Simulation summary

thermal ALD cycle WCl₅/purge/NH₃/purge/H₂/purge for W growth on W(110) (doses: 10 Pa for 2 s then 100 Pa for 10 s then 100 Pa for 10 s, with 5 s purges) was studied in a mean-field microkinetic model on rev-vdW-DF2 (worse than guessing on published processes) (remark: this model missed its lab check; depends on steps whose barriers are unknown; saturation is unsure, as dense layers rebuild the surface; by-products leave only because the model's crowding weakens their binding; self-limited growth), where its net W growth per cycle (400 °C) equals 0.77 atoms/nm².

the reaction AlH3(N(CH3)3)* → AlH3* + N(CH3)3* on Ir(111) precovered with 1.9 hfac per nm² (1.61 nm² cell, hfac: hexafluoroacetylacetonate) was studied in harmonic transition-state theory on optB88-vdW//rev-vdW-DF2 (remark: the same calculation in rev-vdW-DF2 missed its lab check on clean surfaces' barriers; it may split as it lands; the barrier may be too high, as the path starts above the reactants' lowest state; only an estimate, as no saddle converged; may be too fast, as any rise to the separated fragments isn't counted; further bonds break past the saddle), where its log10 of the forward rate constant in s⁻¹ (200 °C) equals -11.4, its log10 of the forward rate constant in s⁻¹ (300 °C) equals -7.1 and its log10 of the forward rate constant in s⁻¹ (400 °C) equals -4.1.

the transition state of the gas-phase abstraction Rh(Me-amd)(CO)2 + Cl → Rh(CH3NC(CH2)NCH3)(CO)2 + HCl (doublet path; Me-amd: N,N'-dimethylacetamidinate) was studied in ωB97X-D3(BJ), where its C-H distance (breaking bond) equals 1.45 Å, its C-H Mayer bond order (breaking bond) equals 0.41, its Cl-H distance (forming bond) equals 1.53 Å and its Cl-H Mayer bond order (forming bond) equals 0.56.

Within r²SCAN, cleavage fracture on a (001) plane decorated with S_Si substitutional defects in MoSi₂ (I4/mmm, No. 139) (C11b structure, 2.44 S per nm² or 1 per 4 primitive cells of the plane, charge-neutral cell, cleaved between atomic planes 1.33 Å apart, Si-terminated on both sides) (remark: not checked against measurements) is found to have a change in the rigid work of separation per S atom (from the pure crystal's) of -2.48 eV, a peak traction (in rigid separation) of 30.1 GPa and a relative change in the peak traction (from the pure crystal's) of -14.9 %.

a regular Si–O bond near the a-SiO₂/β-Ga₂O₃(2̄01) interface (1.7 Å into the amorphous SiO2 from interface 1, total charge 0, reaction: Si-O + a free H atom → Si• + H-O) was studied in r²SCAN+rVV10 (remark: one path at one site in one model; the bonds that change differ from those named; an end point may not be fully relaxed; the path dips below its start; the reactants have a lower arrangement; not checked against measurements), where its energy of the initial state relative to the neutral site alone and a free H atom equals 0.13 eV.

Ga on Al's site next to interstitial O in α-Al2O3 (R-3c) (charge -1, spin 1/2, about C1 symmetry, nucleus: O with 3 Al at 1.81 to 1.96 Å and 1 Ga at 1.91 Å, 3.86 Å from the atom with the most spin) was studied in r²SCAN on HSE06 geometries (remark: this charge is never the stable one; in a test radical the isotropic part was over 25% off the all-electron value), where its isotropic ¹⁷O hyperfine coupling a equals -31.6 MHz and its axial ¹⁷O hyperfine coupling b (A∥ = a + 2b) equals -9.01 MHz.

A Ga atom (bonded to 4 O; 3.39 Å from the defect) at interstitial H (charge -1; as a hydroxyl; nearest metals Ga at 2.4 Å, Ga at 2.5 Å, Ga at 2.6 Å, Ga at 2.8 Å and Zn at 3.0 Å) in amorphous Ga-Zn mixed oxide with a molar Ga-to-Zn ratio of 2:1 was studied in HSE06 on r²SCAN geometries (remark: such values missed their lab check; a learned potential made the glass; metals trap two of the electrons; includes a lasting rearrangement of the glass), where its quadrupole coupling C_Q of ⁷¹Ga equals 12.3 MHz.

Within harmonic transition-state theory on rev-vdW-DF2, bond cleavage in Si₂H₆* to yield SiH₃SiH₂* and H* on Ru(0001) with an acetylacetonate adlayer of 2.5 ligands nm⁻² (1.59 nm² cell, acac: acetylacetonate) (remark: this method missed its lab check on clean surfaces' barriers; any barrier to entering the layer is left out) is found to have a log10 of the reaction probability per collision from the gas (300 °C, if the layer doesn't block it) of 0.0.

Within HSE06, substitutional sulfur neighboring substitutional tellurium (S_Si–Te_Si) in Si (spin magnetic moments of 0 and 1 μB in charge states +2 and +1, respectively) is found to have a transition level above valence band (+2/+1) of 0.80 eV and a transition level below conduction band (+2/+1) of 0.33 eV.

An O atom (bonded to 3 In; 3.54 Å from the defect) at an O vacancy holding one H (charge -1; as H on metal; the missing O was bonded to 1 In, 1 Ga and 2 Zn; nearest metals Zn at 1.3 Å, Ga at 1.9 Å, Zn at 1.9 Å, In at 2.6 Å and Ga at 3.2 Å) in amorphous InGaZnO4 (cooled at 3 K/ps) was studied in HSE06 on r²SCAN geometries (remark: such values missed their lab check; a learned potential made the glass; it may ionize in a larger cell; metals trap two of the electrons, and in HSE06 such forms are almost never as stable as charge +1), where its quadrupole coupling C_Q of ¹⁷O equals 4.17 MHz.

wurtzite AlN with Mg on 25% of the cation sites and V on 12.5% of the cation sites (stress-free, one quasi-random Al30Mg12V6N48 cell, lowest unconstrained path found for polarization reversal in 48 formula units) was studied in HSE06 on r²SCAN+rVV10 geometries (remark: not checked against measurements), where its switching barrier equals 65.2 meV per formula unit.

An ordered monolayer of the carboxylic acid C5H10O2 (R-COOH → RCOO* + ½ H2, R = butyl) on bare TiC(100) was studied in BEEF-vdW on rev-vdW-DF2 geometries (remark: this kind of calculation missed its lab check), where its packing density with the lowest energy per molecule (out of 3.57, 4.29 and 5.36) equals 3.57 molecules/nm².

Within BEEF-vdW on rev-vdW-DF2 geometries, an ordered monolayer of the thiol C7H8S (R-SH → RS* + ½ H2, R = benzyl) on pristine (111) facet of Pt (Γ = 4.28 molecules nm⁻², 2/cell) (remark: not checked against measurements) is found to have a reaction energy per molecule (from the uncoated surface and the gas, negative if favourable) of -1.25 eV and a work function of the uncoated surface of 5.92 eV.

Within G0W0@ωB97X-D3(BJ)//ωB97X-D3(BJ), gaseous Mo(NtBu)F2 (name: (tert-butylimido)difluoromolybdenum) (remark: not checked against measurements) is found to have a binding energy of occupied level 25 (counted from the highest, with levels of like energy grouped) of 34.9 eV.

Within r²SCAN+rVV10, ferroelectric orthorhombic (Pca2_1) Hf₀.₅Zr₀.₅O₂(111) sandwiched between short-circuited Ir(111) electrodes (6 cation planes thick, ordered alloy, fcc Ir strained to fit the film, abrupt single-domain model, polarization counted from cubic fluorite, with 1/2 N added for each outermost cation at its top interface, polarized away from the top interface) (remark: the same calculation in HSE06 missed its lab check) is found to have an electron barrier (interface that the polarization points away from) of 2.83 eV, an electron barrier (interface that the polarization points toward) of 2.33 eV, a hole barrier (interface that the polarization points away from) of 1.74 eV and a hole barrier (interface that the polarization points toward) of 2.25 eV.

A gallium substitutional on oxygen (Ga_O) in IrO₂ (P4₂/mnm, No. 136) was studied in r²SCAN (remark: not checked against measurements), where its solution energy (against bulk Ga and O2) equals 4.15 eV.

Within B3LYP-D4/C-PCM, the third transition state in the aqueous oxidation of the Si-Ge bond of Si(GeH3)(OH)F-GeH3 (a cluster model of SiGe) by HO2⁻ (3 further explicit waters, etchant at 1 mol/L, multistep oxidation; at this point: Ge-O forms, O-O breaks and H transfer) is found to have a Si-Ge distance (bond to the leaving group) of 4.083 Å and a magnitude of the imaginary frequency of 524 cm-1.

Within ωB97M-V/SMD//B3LYP-D4, the cleavage of the Ge–O bond by H₃PO₄ in water for the Ge(OH)₃-OGe(OH)₃ cluster model of GeO₂ (A-type (associative) path, +1 explicit H2O, 1 M etchant) (remark: this method missed its lab check) is found to have an electronic energy of the third intermediate relative to the separated reactants (adduct) of -46.8 kJ/mol, an electronic energy of the fourth transition state relative to the separated reactants (Ge-O breaks) of -45.6 kJ/mol and an electronic energy of the product complex relative to the separated reactants of -67.4 kJ/mol.

Within r²SCAN, Si3Ge (P-4m2) with P on 0.521% of the Si sites (1.9×10²⁰ cm⁻³) (ordered alloy, periodic array of neutral dopants, site beside 4 Si, at the undoped r2SCAN lattice, site symmetry -42m, no spin-orbit coupling) (remark: the same calculation in HSE06 missed its lab check; another form is close in energy, and other methods may prefer it) is found to have a calculated change in the band gap on doping (between the host-like band edges) of -0.005 eV.

Within r²SCAN+rVV10, BCl₃/Au(111), clean surface (adsorbed without dissociation, 0.86/nm²) (remark: the real surface's reconstruction is left out) is found to have a deformation energy of the surface of 0.00 eV, a deformation energy of the adsorbate of 0.00 eV, an interaction energy of the deformed adsorbate and surface of -0.52 eV, a nonlocal dispersion term of the adsorption energy of -0.37 eV, a zero-point energy change on adsorption of 0.01 eV and a highest harmonic wavenumber of the adsorbate of 932 cm-1.

An ordered monolayer of the phosphonic acid C2H7O3P (R-PO(OH)2 → RPO3H* + ½ H2, R = ethyl) on pristine (111) facet of Ni (Γ = 3.85 molecules nm⁻², 1/cell) was studied in rev-vdW-DF2 (remark: not checked against measurements; uncertain by about 0.2 μB), where its change in the ferromagnetic slab's spin moment on coating equals 0.2 μB per molecule.

Within r²SCAN, an O atom (bonded to 2 Ga and 1 Zn; 2.50 Å from the defect) at interstitial H (charge -1; as H on metal; nearest metals Ga at 1.6 Å, Zn at 1.8 Å, Ga at 2.8 Å, Ga at 2.9 Å and In at 3.1 Å) in amorphous phase of In-Ga-Zn-O with 1:4:1 cation stoichiometry (remark: not checked against measurements; a learned potential made the glass; usually not the lowest form at this charge; includes a lasting rearrangement of the glass; without the cell's charged background, about 0.2 eV higher per unit of positive charge; with the core hole its sign may differ) is found to have an initial-state O 1s binding-energy shift (relative to its element's mean in the defect-free film) of -0.37 eV and an initial-state O 1s binding-energy shift (relative to the same atom without the defect) of -0.21 eV.

Within r²SCAN, a calcium substitutional on gallium neighboring a fluorine substitutional on nitrogen (Ca_Ga–F_N) in GaN (minimum-energy configuration at every charge state) (remark: one charge would lose its carrier to a band; not checked against measurements) is found to have a transition level above valence band (+1/-1) of 2.52 eV, a pressure coefficient of the transition level's height above the valence band (+1/-1) of 1 meV/GPa and a pressure coefficient of the transition level's depth below the conduction band (+1/-1) of 35 meV/GPa.

Within r²SCAN+rVV10//rev-vdW-DF2, CH3 adsorbed on Co/Si-terminated CoSi(100) precovered with 20.5 Co per nm² (1.17 nm² cell) (remark: the same calculation in rev-vdW-DF2 missed its lab check on clean surfaces; the energy of spin polarization is rev-vdW-DF2's; the slab's lower magnetic state isn't used) is found to have an adsorption energy (negative if bound) of -2.38 eV.